r²SCAN+rVV10 predicts that PbTi2O6 in C2/m has a formation enthalpy of -2.58 eV per atom. r²SCAN+rVV10 gives ReN<sub>2</sub>H in R3m a formation enthalpy of -0.25 eV per atom.